Simulation summary

According to rev-vdW-DF2//r²SCAN+rVV10, the reaction SiMe2(C2H4CF3)(NMe2) → SiMe2(C2H4CF3)* + NMe2* (SiMe2(C2H4CF3)(NMe2) = (dimethylamino)dimethyl(3,3,3-trifluoropropyl)silane) on bare Ru(0001) surface (1.01 nm² cell) (remark: not checked against measurements) has a reaction energy to the adsorbed products relative to the separated reactants (annealed surface) of -1.86 eV. According to rev-vdW-DF2 on r²SCAN+rVV10 geometries, the reaction Si-O + HCl → Si-Cl + H-O of one molecule with one Si-O bond in organosilicate glass (SiCOH) with two methyl groups to three Si (modelled as Si27C18O45H54) (at one 1.65 Å bond picked for a low transition state, with the attacked Si bonded to 3 O and 1 C, and the leaving O to 2 Si at an angle of 127° to the bond) (remark: the same calculation in r2SCAN+rVV10 missed its lab check on reaction energies; the glass is a bond-switching model) has a Δ_rE relative to the infinitely separated molecule and glass, negative if exoergic of 0.08 eV. According to rev-vdW-DF2, the surface reaction Mo(CH2CHCH2)(ads) + O(ads) → Mo(ads) + CH2CH(CH2)O(ads) on Mo(110) (remark: this method puts whole depositions too far uphill) has a reaction energy at infinite separation of the adsorbed species of 1.80 eV. According to RPBE//rev-vdW-DF2, *CHCH2OH → *CCH2OH + *H over Ir(111) (remark: not checked against measurements) has a reaction energy at infinite separation of the adsorbed species of -0.60 eV. At the r²SCAN on r²SCAN+rVV10 geometries level, the reaction Si-O + HCl → Si-Cl + H-O of one molecule with one Si-O bond in organosilicate glass (SiCOH) with CH3/Si = 1/3 (Si30C10O55H30 model) (mean over 3 typical bonds) (remark: the same calculation in r2SCAN+rVV10 missed its lab check on reaction energies; the glass is a bond-switching model) shows a Δ_rE relative to the infinitely separated molecule and glass, negative if exoergic of 1.18 eV. At the RPBE//rev-vdW-DF2 level, the reaction CH3C(O)CHC(CH2)O* → CH3C(O)CHCCH2* + O* on Al/Ir-terminated IrAl(110) (remark: not checked against measurements) shows a reaction energy at infinite separation of the adsorbed species of -0.17 eV. At the r²SCAN+rVV10//rev-vdW-DF2 level, the Al(C2H5)2* + RhCl(PF3)2* → Al(C2H5)2Cl* + Rh(PF3)2* step on the (110) surface of RhAl with mixed Al/Rh termination (remark: this method puts whole depositions too far uphill) shows a reaction energy at infinite separation of the adsorbed species of -0.89 eV. At the RPBE//r²SCAN+rVV10 level, the reaction Cl* + H* → HCl(g) (recombinative desorption) at neighbouring atoms of two dimers in one row (Si-Cl and Si-H) on otherwise H-covered Si(001)-2×1, with one Ga atom as the first atom's partner in its dimer (no H on Ga, 2.36 nm² cell) (remark: not checked against measurements) shows a ΔE_rxn (separated products) of 2.68 eV, an energy of reaction to the adsorbed products (desorption not included) of 2.71 eV and a desorption energy of the volatile product of -0.02 eV. According to rev-vdW-DF2 on r²SCAN+rVV10 geometries, the reaction Si-O + H2O → Si-OH + H-O of one molecule with one Si-O bond in non-crystalline Hf2Si2O5N2 (at one 1.62 Å bond picked for a low transition state and for a low product, with the attacked Si bonded to 3 O and 1 N, and the leaving O to 2 Si at an angle of 132° to the bond) (remark: the same calculation in r2SCAN+rVV10 missed its lab check on reaction energies; a learned potential made the glass; other bonds change too; the search is unsure in glasses with a metal; includes a lasting rearrangement of the glass) has a Δ_rE relative to the infinitely separated molecule and glass, negative if exoergic of -0.75 eV. According to r²SCAN+rVV10//rev-vdW-DF2, Br loss from Ta(NH)Br3* to give Ta(NH)Br2* and Br* on the N-terminated (10-11) facet of epsilon-TaN (remark: this method puts whole depositions too far uphill) has a reaction energy at infinite separation of the adsorbed species of -1.23 eV. According to optB88-vdW//rev-vdW-DF2, the reaction BCl* + H* → HCl* + B* on Co(0001) (remark: not checked against measurements) has a reaction energy at infinite separation of the adsorbed species of 2.02 eV. According to rev-vdW-DF2, the reaction H2* + I* → HI* + H* on Si-terminated TaSi2(10-12) (remark: not checked against measurements; the surface itself rearranges) has a reaction energy at infinite separation of the adsorbed species of 1.01 eV. According to r²SCAN+rVV10//rev-vdW-DF2, the reaction CH3NCH* → CH3NC* + H* on Cu(111) (remark: not checked against measurements) has a reaction energy at infinite separation of the adsorbed species of 0.04 eV. At the HSE06-D3(BJ)//r²SCAN+rVV10 level, the reaction SiHCl3(g) → SiHCl2* + Cl* (dissociative adsorption; SiHCl2 goes to the As atom and Cl to the Si atom) at the two atoms of one dimer (bare Si and bare As) on H-terminated Si(001)-(2×1) except at the reaction site (2.36 nm² cell) (remark: not checked against measurements; its electronic state is in doubt) shows an energy of the product relative to the separated reactants of -0.63 eV. According to rev-vdW-DF2, CCCCC* dissociation into CCC* and C2* on the Al/Ni-terminated NiAl(110) surface (remark: not checked against measurements) has a reaction energy at infinite separation of the adsorbed species of 0.22 eV. At the rev-vdW-DF2//r²SCAN+rVV10 level, the reaction O-H* + GaMe3 → O-GaMe2* + CH4 (GaMe3 = trimethylgallium) on amorphous Al2O3 surface with an OH density of 7.2 nm⁻² (1.11 nm² cell) (remark: not checked against measurements; one patch of a glass that a learned potential made; the slab has a lower form) shows an energy of the adsorbed products relative to the separated reactants of -2.27 eV, a ΔE, separated reactants → separated products of -2.09 eV and a ΔE_des (gaseous product) of 0.18 eV. According to r²SCAN+rVV10, the reaction N (adatom) + As (top layer) → N (top layer) + As (adatom) (an adatom's exchange into the top layer) on clean (110) face of InAs (1.57 nm² cell) (remark: not checked against measurements) has a Δ_rE of 0.49 eV and a ΔE_rxn, product at the best site found of 0.04 eV. According to optB88-vdW//rev-vdW-DF2, the reaction cyclo[CH(SiH2)CHCHCHCH]* → cyclo[CH(SiH)CHCHCHCH]* + H* on Si-terminated TiSi(210) (axes b < c < a) (remark: not checked against measurements) has a reaction energy at infinite separation of the adsorbed species of 0.07 eV. According to rev-vdW-DF2//r²SCAN+rVV10, the reaction O-SiMe3* + SiH2Cl2 → O-SiH2Cl* + SiMe3Cl (inhibitor's displacement; following O-H* + SiMe3(NMe2) → O-SiMe3* + HNMe2; the grafted Si is bonded to one O of the surface) on α-cristobalite SiO2(101) with single silanols (one OH per surface Si) at 4.9 per nm² (1.63 nm² cell) (remark: not checked against measurements; other bonds change too) has an energy of reaction between isolated reactants and isolated products of 0.04 eV, a reaction energy ΔE, separated reactants → adsorbed products (before desorption) of -0.29 eV and a desorption energy of the volatile product of 0.33 eV. According to r²SCAN+rVV10, the reaction RuCp2 → C10H9Ru* + H* (dissociative adsorption) on Pt(111), with a quarter layer of O in fcc hollows (2×2) (1.07 nm² cell) (remark: not checked against measurements; its electronic state is in doubt) has an energy of the product relative to the separated reactants of -1.22 eV and an energy of the product at the best site found, relative to the separated reactants of -1.65 eV. At the RPBE//rev-vdW-DF2 level, the decomposition SiH2I* → SiHI* + H* over Si-terminated PtSi(011), indexed with b < a < c (remark: not checked against measurements) shows a reaction energy at infinite separation of the adsorbed species of -0.16 eV. According to r²SCAN on r²SCAN+rVV10 geometries, the reaction Si-O + HF → Si-F + H-O of one molecule with one Si-O bond in non-crystalline MgSiO3 (at one 1.7 Å bond picked as typical, with the attacked Si bonded to 4 O, and the leaving O to 2 Si and 1 Mg at angles of 110° and 111° to the bond) (remark: the same calculation in r2SCAN+rVV10 missed its lab check on reaction energies; a learned potential made the glass; other bonds change too; the search is unsure in glasses with a metal; the search may have missed a lower form) has a Δ_rE relative to the infinitely separated molecule and glass, negative if exoergic of -0.81 eV. At the RPBE//rev-vdW-DF2 level, *RhO(CH2CHCHCH2) → *Rh(CH2CHCHCH2) + *O over Rh(111) (remark: this method puts whole depositions too far uphill) shows a reaction energy at infinite separation of the adsorbed species of -0.25 eV. At the r²SCAN+rVV10 level, the reaction Ru(EtCp)2 → C14H17Ru* + H* (by C-H scission; Ru(EtCp)2 = bis(ethylcyclopentadienyl)ruthenium) at a full inhibitor layer of bis(dimethylamino)dimethylsilane (bound by SiMe2(NMe2)2 → SiC4H12N* + C2H6N*; 1.3 per nm²) on bare W(110) surface (1.48 nm² cell) (remark: not checked against measurements; the inhibitors move aside, over an unknown barrier) shows an energy of the adsorbed products relative to the separated reactants of -0.47 eV.